Simulation summary

| Compound | Case | Functional | Result |
|---|---|---|---|
| the transition state in the aqueous cleavage of the Al-O bond of Al(OH)2(H2O)-OSi(OH)3 (a cluster model of a silicate of Al) by OH⁻ | 3 further explicit waters, etchant at 1 mol/L, hydrolysis; at this point: Al-O breaks | B3LYP-D4/C-PCM | Al–O(leaving group) distance 2.424 Å; modulus of the imaginary frequency ωi 50 1/cm |
| the transition state of the gas-phase ligand exchange Ta(CH3O)2(CH3)3 + Al(CH3)3 → Ta(CH3O)(CH3)4 + Al(CH3O)(CH3)2 | singlet path | ωB97X-D3(BJ) | length of the forming Al–O bond 2.83 Å; Mayer bond order (MBO) of the Al–O bond being formed 0.05 |
| intermediate of the gas-phase ligand exchange Ni(acac)2 + AlH(CH3)2 → NiH(acac) + Al(acac)(CH3)2 | triplet, with both the old and the new bonds; acac: acetylacetonate | ωB97X-D3(BJ) | aluminum–oxygen distance for the bond that the reaction forms 1.87 Å; Al-O Mayer bond order (bond formed by the reaction) 0.55 |